compound; symmetry; system; theory; density of states N(E) averaged over approximately E_F ± 0.4 eV [states/eV per atom]
scandium platinum zinc silicide (Sc3PtZn3Si2); P31m, no. 157; neutral scandium monovacancy (V_Sc), supercell size: 27 atoms; r2SCAN+SOC; 0.405